Simulation summary

| Crystal | Symmetry | Case | Functional | Result |
|---|---|---|---|---|
| AgCd2InSe4 | I-42m | start: r²SCAN, carriers: both | G₀W₀@r2SCAN | G0W0 electron effective mass along the lightest direction 0.10 m₀; m_e* (G0W0, heaviest direction) 0.11 m₀; assured electron density-of-states effective mass (G0W0) 0.10 m₀; N_v*K* (electrons, G_0W_0) 0.9; assured electron complexity factor (G0W0) 0.9; G0W0 hole effective mass along the lightest direction 0.56 m₀ |
| 4H-SiC | - | start: r²SCAN, carriers: electrons | G₀W₀@r2SCAN | G0W0 electron effective mass along the lightest direction 0.32 m₀; m_e* (G0W0, heaviest direction) 0.36 m₀; assured electron density-of-states effective mass (G0W0) 0.73 m₀; N_v*K* (electrons, G_0W_0) 3; assured electron complexity factor (G0W0) 3 |
| ilmenite-type ZnGeO3 | - | start: r²SCAN, carriers: electrons | G₀W₀@r2SCAN | G0W0 electron effective mass along the lightest direction 0.26 m₀; m_e* (G0W0, heaviest direction) 0.28 m₀; assured electron density-of-states effective mass (G0W0) 0.26 m₀; N_v*K* (electrons, G_0W_0) 1; assured electron complexity factor (G0W0) 1 |